* α-cristobalite SiO2(101) with 4.9 single silanols per nm², reaction O-Zr(NMe2)(OH)2* + H2O → O-Zr(OH)3* + HNMe2 (co-reactant's ligand exchange; following O-H* + Zr(NMe2)4 → O-Zr(NMe2)3* + HNMe2 and then O-Zr(NMe2)3* + H2O → O-Zr(NMe2)2(OH)* + HNMe2 and then O-Zr(NMe2)2(OH)* + H2O → O-Zr(NMe2)(OH)2* + HNMe2; the grafted Zr is bonded to one O and one OH of the surface), 1.63 nm² cell: r2SCAN+rVV10 saddle-point distance R(H···N) of the bond formed in the reaction 1.51 Å, saddle-point distance R(Zr···O) of the bond formed in the reaction 2.36 Å, saddle-point distance R(O···H) of the bond broken in the reaction 1.09 Å, saddle-point distance R(Zr···N) of the bond broken in the reaction 2.16 Å, TS imaginary frequency (lower bound) 308 cm-1
* cubic diamond (carbon), point defect C$_{\mathrm{i}}$, net spin 0 μB at charge 0 and 1 μB at charge -1: hybrid DFT (HSE06) (remark: the spin is unsure; may be a broken-symmetry spin state; such values missed their lab check) E$_{rel}$ (q = 0, from the q = -1 geometry) 0.10 eV, Huang–Rhys factor S for relaxation in charge state 0 from the geometry of charge state -1 1.5, effective phonon energy ħΩ in charge state 0, along the 0/-1 configuration coordinate 64 meV, E$_{rel}$ (q = -1, from the q = 0 geometry) 0.07 eV, Huang–Rhys factor S for relaxation in charge state -1 from the geometry of charge state 0 0.95, effective phonon energy ħΩ in charge state -1, along the 0/-1 configuration coordinate 76 meV
* fluorinated ($\bar{1}$11) face of monoclinic-phase HfO$_{2}$ carrying 18.3 fluorine atoms per square nanometer, O atom (bonded to H and O) of intact adsorbed H2O2, coverage 0.76 per nm²: r2SCAN ΔSCF on r2SCAN+rVV10 geometries (remark: not checked against measurements; the surface is metastable, as it has a lower form; a bond of the surface opens) initial-state term of the O 1s core-level binding-energy shift relative to O with H and O neighbours in gaseous H$_{2}$O$_{2}$ 2.36 eV
* reaction Ir(C2H4)2(Cp)* + H* → Ir(C2H4)2* + CpH* on Ir(100): harmonic transition-state theory on r2SCAN+rVV10//rev-vdW-DF2 (remark: the same calculation in rev-vdW-DF2 missed its lab check on barriers; a bond is so stretched that an adsorbate may be little more than its pieces; only an estimate, as no saddle converged) log₁₀(k_−1/s⁻¹), reverse step, per site with θ = 1 for each reacting adsorbate, T = 300 °C -20.9
* amorphous indium-gallium oxide (2:1 In:Ga), Ga atom (bonded to 5 O; 2.84 Å from the defect) at interstitial H (charge +1; as a hydroxyl; nearest metals Ga at 2.2 Å, Ga at 2.5 Å, In at 2.7 Å, In at 2.8 Å and Ga at 2.8 Å): DFT (r2SCAN) (remark: not checked against measurements; a learned potential made the glass; without the cell's charged background, about 0.2 eV higher per unit of positive charge; with the core hole its sign may differ) initial-state Ga 1s core-level binding energy shift relative to the Ga average in the defect-free film 0.15 eV, Ga 1s binding energy shift in the initial-state approximation, relative to the same atom without the defect 0.10 eV
* amorphous Si$_{2}$N$_{2}$O with surface densities of 1.7 NH$_{2}$, 3.4 OH and 3.4 NH per nm², F atom (bonded to Hf; accepting an H bond from O; one of 2 alike) of intact adsorbed HfF4, coverage 0.85 per nm²: r2SCAN on r2SCAN+rVV10 geometries (remark: one small patch, and a learned potential made the glass; the surface is metastable, as it has a lower form) ground-state QTAIM charge of F -0.75 e, QTAIM charge of F in the presence of the core hole, including the hole's charge 0.02 e, adsorbate's uptake of Bader electrons in response to core ionisation (overstates the charge transfer) 0.11
* the reaction ScCp3* → ScCp2* + (Cp)* on Al/Sc-terminated Al3Sc(111) precovered with 6.9 CH3 per nm², 2.03 nm² cell: optB88-vdW//rev-vdW-DF2 (remark: the same calculation in rev-vdW-DF2 missed its lab check on clean surfaces' barriers; the surface itself rearranges; the layer rearranges into a higher form than its reference, and a lower one may exist; only an estimate, as no saddle converged) activation energy (E$_{a}$) relative to the adsorbed reactant state 0.70 eV
* intermediate in the gas-phase ligand metathesis Ti(CH$_{3}$)Cl$_{3}$ + Al(C$_{2}$H$_{5}$)$_{3}$ → Ti(C$_{2}$H$_{5}$)(CH$_{3}$)Cl$_{2}$ + Al(C$_{2}$H$_{5}$)$_{2}$Cl, singlet, with both the old and the new bonds: r2SCAN-D4//ωB97X-D3(BJ) (remark: not checked against measurements) H$_{rel}$ (298 K, separated reactants as zero) -41.4 kJ/mol
* O vacancy near the interface of HfO2/SiO2 on Si(001) (model 2), 2.6 Å into the amorphous SiO2 from interface 1, the upper (001) face of Si against SiO2, total charge 0, reaction: Si-Si + H2O → Si-OH + H-Si: RPBE (remark: one path at one site in one model; may include a change elsewhere in the stack; not checked against measurements) forward reaction barrier 0.96 eV, reverse activation energy 3.30 eV, reaction energy ΔE$_{r}$ (E$_{FS}$ − E$_{IS}$) -2.34 eV
* wurtzite AlN (space group P63mc), Ga on Al's site next to Ge on Al's site, charge -1, atom: Ge with 3 N at 2.01 to 2.02 Å, part of the defect: HSE06 ΔSCF on r2SCAN geometries (remark: such values missed their lab check) Ge 2p XPS chemical shift vs. Ge on the Al site (q = +1) -2.60 eV
* the reaction AlH3(N(CH3)3)* → AlH3* + N(CH3)3* on Al-terminated Al3Ta(110) precovered with 15.1 F per nm², 1.4 nm² cell: harmonic transition-state theory on RPBE//rev-vdW-DF2 (remark: the layer has a lower arrangement that the search missed; the surface itself rearranges; counts from the reactant's rearranged layer; the top may be too high, as its layer is in a higher form than the reactant's; the search may have missed a lower arrangement of the layer; may include a further rebuilding of the surface; any barrier to entering the layer is left out; only an estimate, as no saddle converged; may be too fast, as any rise to the separated fragments isn't counted) base-10 logarithm of the reaction probability per incident gas molecule at 300 °C, if not blocked by the layer -6.3
* elementary step SiH(CH$_{3}$)$_{3}$(ad) → Si(CH$_{3}$)$_{3}$(ad) + H(ad) on acac-modified Ru(0001) (ligand density 2.5 nm⁻²), 1.59 nm² cell, acac: acetylacetonate: RPBE//rev-vdW-DF2 (remark: the barrier may be far too high, as the top wasn't joined to the reactant; any barrier to entering the layer is left out; no saddle, as the path falls straight to the products) E$_{max}$ of the proposed path vs. gas-phase reactant 1.26 eV
* amorphous InGaZnO$_{4}$ quenched at 3 K/ps, Ga atom (with a share of the trapped electrons; neighbours O at 1.94, 1.98, 2.07 and 2.25 Å; nearest metal Zn at 2.53 Å; 1.91 Å from the defect) at an O vacancy holding one H (charge -1; as H on metal; the missing O was bonded to 1 In, 1 Ga and 2 Zn; nearest metals Zn at 1.3 Å, Ga at 1.9 Å, Zn at 1.9 Å, In at 2.6 Å and Ga at 3.2 Å): DFT (r2SCAN) (remark: such values missed their lab check; a learned potential made the glass; it may ionize in a larger cell; metals trap two of the electrons, and in HSE06 such forms are almost never as stable as charge +1) ⁷¹Ga quadrupole coupling C_Q (eQV_zz/h) -18.4 MHz, quadrupole asymmetry parameter η 0.52
* reaction Rh(C2H4)2(acac)* → Rh(C2H4)(acac)* + C2H4* on Rh(211) precovered with 5.6 CH3 per nm², 1.78 nm² cell, acac: acetylacetonate: r2SCAN+rVV10//rev-vdW-DF2 (remark: the same calculation in rev-vdW-DF2 missed its lab check on clean surfaces' barriers; DFT didn't follow the whole path; the slab's lower magnetic state isn't used; it binds differently on the clean surface) coverage-induced shift of the transition-state energy from its clean-surface value, both relative to the gas phase 1.80 eV
* β-Ga$_{2}$O$_{3}$(010) covered by 5.8 terminal OH and 5.8 bridging OH groups per nm², etch step *Ga + *OH + HBr(g) → *Ga-Br + H2O(g) (HBr turning OH into H2O), 1.37 nm² cell: r2SCAN+rVV10 (remark: not checked against measurements; a barrierless path may exist; a higher saddle may lie on the way; the saddle covers only a later part of the step; the saddle covers only part of the step) reverse barrier from the adsorbed products 0.60 eV
* β-trisilicon tetranitride, point defect Cd$_{\mathrm{Si}}$, charge -1, spin 1/2, about Cs symmetry, nucleus: Si with 4 N at 1.72 to 1.73 Å, 1.73 Å from the atom with the most spin, the lower in isotropic coupling's size of 2 such: hybrid DFT (HSE06) spin density integrated over the atom's Voronoi cell 0.008 electrons, local s-channel spin population (PAW-sphere projection) -0.003 electrons, spin-up minus spin-down p occupation in the atom's PAW sphere -0.006 electrons, integrated d spin density inside the atomic PAW sphere 0.009 electrons
* WH$_{3}$(O)F + BH$_{3}$ → WH$_{4}$(O) + BH$_{2}$F (gas-phase ligand exchange): ωB97X-D3(BJ) ΔS$_{r}$(T = 298 K, P = 1 bar) 18.1 J/(mol K), zero-point energy correction to the reaction enthalpy -1.1 kJ/mol
* hydroxylated ($\bar{1}$11) face of monoclinic-phase ZrO$_{2}$ bearing 4.5 bridging OH groups per square nanometer, Hf atom (in Cl2Hf; bonded to 2 Cl, and to 4 O of the surface) of the adsorbed product of the step O-H* + O-HfCl3* → (O)2HfCl2* + HCl (earlier: HfCl4 binds at O-H and loses Cl as HCl), coverage 0.75 per nm²: r2SCAN ΔSCF on r2SCAN+rVV10 geometries (remark: its lab check passed, but had no case like this; its calibration, in a metal, may not carry over; the product may have lower forms; less sure for a transition metal in a compound) Hf 4f7/2 core ionization energy (relative to the vacuum level of the surface with no adsorbate, calibrated using one experimental peak) 20.48 eV
* Si$_{3}$Ge:N (P-4m2, [N] = 3.8×10²⁰ cm⁻³, 1.04% of Si sites), ordered alloy, periodic array of neutral dopants, site beside 4 Si, at the undoped r2SCAN lattice, site symmetry m, no spin-orbit coupling: TASK on r2SCAN geometries (remark: not checked against measurements; another form is close in energy, and other methods may prefer it) change in energy with doping of the lowest level split from the top of the valence band, for majority spin -0.044 eV, spectral weight (SW) of the lowest-energy majority-spin level arising from VBM splitting 56 %, doping-induced shift of the second-lowest level of the split valence band edge (majority spin) 0.040 eV, spectral weight of the next-to-lowest majority-spin level formed by the splitting of the top of the valence band 38 %
* 4H-SiC (space group P63mc), Al on Si's site next to Si on C's site, on the quasi-cubic site of C and the quasi-cubic site of Si, net spin 1 μB at charge 0 and 0 μB at charge -1: DD-r2SCAN (remark: the pair isn't bound at some charges; such values missed their lab check) E$_{rel}$ (q = 0, from the q = -1 geometry) 0.42 eV, Huang–Rhys factor S for relaxation in charge state 0 from the geometry of charge state -1 7.6, effective phonon energy ħΩ in charge state 0, along the 0/-1 configuration coordinate 49 meV, E$_{rel}$ (q = -1, from the q = 0 geometry) 0.46 eV, Huang–Rhys factor S for relaxation in charge state -1 from the geometry of charge state 0 7.4, effective phonon energy ħΩ in charge state -1, along the 0/-1 configuration coordinate 56 meV
* gaseous MgH(NMe2), name: (dimethylamido)hydridomagnesium: G0W0@ωB97X-D3(BJ)//ωB97X-D3(BJ) binding energy of occupied level 1, counted from the highest, with levels of like energy grouped 7.8 eV
* a-InGaZnO (In:Ga:Zn = 1:1:4), O atom (bonded to 2 In and 2 Zn; 2.88 Å from the defect) at an O vacancy holding one H (charge -1; as H on metal; the missing O was bonded to 1 Ga and 2 Zn; nearest metals Ga at 1.6 Å, Zn at 1.7 Å, Zn at 2.3 Å, Zn at 3.1 Å and Zn at 3.2 Å): HSE06 on r2SCAN geometries (remark: such values missed their lab check; a learned potential made the glass; metals trap two of the electrons, and in HSE06 such forms are almost never as stable as charge +1) ¹⁷O quadrupolar coupling constant C_Q 1.28 MHz
* amorphous indium-gallium oxide (1:5 In:Ga), 11 O atoms (those within 4 Å of the defect) at an O vacancy holding one H (charge +1; as H on metal; the missing O was bonded to 1 In and 2 Ga; nearest metals Ga at 1.8 Å, In at 2.3 Å, Ga at 3.0 Å, Ga at 3.6 Å and Ga at 3.7 Å): DFT (r2SCAN) (remark: not checked against measurements; a learned potential made the glass; includes a lasting rearrangement of the glass; without the cell's charged background, about 0.2 eV higher per unit of positive charge) mean initial-state chemical shift in O 1s binding energy with respect to the same sites in the defect-free host -0.07 eV
* α-Al$_{2}$O$_{3}$ with a hydroxylated (1$\bar{1}$02) facet carrying terminal OH at 4.1 nm⁻² and bridged OH at 4.1 nm⁻², surface Al atom (bonded to 5 O, and to O of the adsorbate; 1.7 Å below the adsorbate-free surface's top heavy atom) beside intact adsorbed acetic acid, coverage 0.82 per nm²: HSE06 ΔSCF on r2SCAN+rVV10 geometries (remark: a bond of the surface opens) Al 2p3/2 chemical shift referenced to the substrate's own Al 2p3/2 line -0.01 eV
* short-circuited TiN(111)/HfO$_{2}$(001)/TiN(111) capacitor with a polar Pca2_1 film and N-terminated electrodes, 8 cation planes thick, rock-salt TiN strained to fit the film, abrupt single-domain model, polarization counted from cubic fluorite, planes counted from the interface that the polarization points away from: r2SCAN+rVV10 (remark: not checked against measurements; an electrode reconstructed) LDOS at E$_{F}$ (cation plane 1) 0.00045 per eV per cation, LDOS at E$_{F}$ (cation plane 2) 2.3e-05 per eV per cation, LDOS at E$_{F}$ (cation plane 3) 1.8e-06 per eV per cation, LDOS at E$_{F}$ (cation plane 4) 6.6e-07 per eV per cation, LDOS at E$_{F}$ (cation plane 5) 4.6e-06 per eV per cation, LDOS at E$_{F}$ (cation plane 6) 3.9e-05 per eV per cation
* Si(111), with one OH on each top Si atom, ordered monolayer of the aminosilane C8H21NSi (O-H* + R-SiMe2(NMe2) → O-SiMe2R* + HNMe2, R = butyl), 2.61 molecules per nm², 1 per cell: rev-vdW-DF2 (remark: this kind of calculation missed its lab check) monolayer thickness (top atom of the uncoated surface to top atom of the molecules, excluding H) 5.9 Å
* α-quartz GeO2 (space group P3121), Rh on Ge's site: DFT (r2SCAN) QTAIM charge of the Rh atom with the defect in the +2 charge state 1.93 e, QTAIM charge of the Rh atom with the defect in the +1 charge state 1.78 e, QTAIM charge of the Rh atom with the defect in the 0 charge state 1.62 e, QTAIM charge of the Rh atom with the defect in the -3 charge state 1.06 e
* third transition state in the aqueous cleavage of the Si-O bond of Si(NH2)(OH)2-OSiH3 (a cluster model of silicon oxynitride) by OH⁻ with N(CH3)4⁺, 3 further explicit waters, etchant at 1 mol/L, its parts already together, associative path; at this point: H transfer: B3LYP-D4/C-PCM d(Si–O) for the bond to the leaving group 1.759 Å, imaginary-mode frequency ν$_{i}$ (magnitude) 804 cm-1
* interstitial H atom in the vicinity of the a-ZrO$_{2}$/a-Al$_{2}$O$_{3}$ interface, 4.7 Å into the amorphous Al2O3 from interface 2, bonded to 1 O at charge +1, bonded to 2 Al at charge -1: hybrid DFT (HSE06) (remark: one site in one model; its depth differs with its charge; this method missed its lab check) thermodynamic transition level ε(+1/-1) relative to the valence band maximum of amorphous ZrO$_{2}$ 3.87 eV, E$_{c}$ − E(+1/-1), amorphous ZrO$_{2}$ 1.19 eV, thermodynamic transition level ε(+1/-1) relative to the valence band maximum of amorphous Al$_{2}$O$_{3}$ 3.63 eV, E$_{c}$ − E(+1/-1), amorphous Al$_{2}$O$_{3}$ 1.81 eV
* cleavage of hydrogen from surface-bound CH$_{3}$CH(CH$_{3}$)NH$_{2}$, with CH$_{3}$CH(CH$_{2}$)NH$_{2}$ and H both staying adsorbed, on NiAl(100) terminated by aluminum: harmonic transition-state theory on rev-vdW-DF2 (remark: this method missed its lab check on barriers) 200 °C forward rate constant, log10(k/s⁻¹) 3.1, 300 °C forward rate constant, log10(k/s⁻¹) 4.7, 400 °C forward rate constant, log10(k/s⁻¹) 5.8, log₁₀(k_−1/s⁻¹), reverse step, per site with θ = 1 for each reacting adsorbate, T = 300 °C -2.3, log10 of the reactive sticking coefficient at 300 °C -0.2
* amorphous gallium-zinc oxide (1:2 Ga:Zn), O atom (bonded to 1 Ga and 3 Zn at 1.88 to 2.04 Å), defect-free, quenched sample 6: r2SCAN with semicore states (remark: such values missed their lab check; a learned potential made the glass) ¹⁷O quadrupolar coupling constant C_Q -2.87 MHz
* a-InGaZnO (In:Ga:Zn = 3:2:1), Ga atom (bonded to 4 O; 2.65 Å from the defect) at an O vacancy (charge +2; the missing O was bonded to 1 In, 2 Ga and 1 Zn; nearest metals In at 2.3 Å, Zn at 2.4 Å, Ga at 2.6 Å, Ga at 2.7 Å and Ga at 3.1 Å): LAK on r2SCAN geometries (remark: such values missed their lab check; a learned potential made the glass) ⁷¹Ga quadrupole coupling C_Q (eQV_zz/h) -21.4 MHz